Computed values

Calculations on Cr3Si-type Nb<sub>3</sub>Pt with PBEsol yield a bulk modulus B<sub>0</sub> of 224 GPa. Calculations on the (201) surface of BaPtAs [P213] with r²SCAN yield a work function Φ of 2.96 eV. Calculations on a (110) slab of tetragonal SrAg<sub>9</sub>Zn<sub>2</sub> [I4<sub>1</sub>/amd] with r²SCAN yield a surface energy of 0.89 J m-2. Calculations on scheelite strontium tungstate with HSE06 yield an electron complexity factor (HSE06) of 1.2, an effective mass m* of electrons along the axis of smallest mass from the HSE06 hybrid functional of 2.45 m_0, a HSE06 electron effective mass along the heaviest direction of 9.61 m_0, a minimum vertical separation between the two lowest conduction bands near the CBM (HSE06) of 0.00 eV, an assured N<sub>v</sub>*K* for electrons (HSE06) of 1.2 and an assured DOS mass m<sub>d</sub>* for electrons from HSE06 of 3.19 m_0. With r²SCAN+rVV10, we obtain for orthorhombic La<sub>2</sub>Rh<sub>3</sub>Si<sub>5</sub> [Ibam] a magnetization M of 0.00 Bohr magnetons per atom. Calculations on tetragonal Ba<sub>2</sub>TiSi<sub>2</sub>O<sub>8</sub> [P4bm] with HSE06 yield a magnetization M of 0.00 Bohr magnetons per atom. With r²SCAN+rVV10, we obtain for trigonal HgBi<sub>2</sub> [P-3m1] a bulk modulus B<sub>0</sub> of 26 GPa. With r²SCAN, we obtain for Sc3S2 [R-3m] a bulk modulus B<sub>0</sub> of 88 GPa. With r²SCAN+rVV10, we obtain for monoclinic Hg<sub>8</sub>Bi [C2/m] an atomic volume of 26.3 A^3/atom. With r²SCAN, we obtain for monoclinic Sr<sub>5</sub>PbNb<sub>36</sub>O<sub>96</sub> [C2] an E<sub>form</sub> of -2.94 eV/atom. With r²SCAN+rVV10, we obtain for monoclinic Sn<sub>5</sub>O<sub>6</sub> [P2<sub>1</sub>/c] a ρ of 6.05 g/cm³, an energy relative to competing phases of 38 meV per atom and an E<sub>coh</sub> of 4.69 eV/atom. With r²SCAN+rVV10, we obtain for cubic perovskite strontium metasilicate a G-modulus of 168 GPa and a tensile modulus of 407 GPa.